Formula  Symmetry  Case  Functional  Lowest optical phonon frequency at Γ (imaginary shown as negative) [cm⁻¹]
AlSb  Pmmn  +1.6% biaxial strain in the (100) plane, other dimensions held  PBE  24.00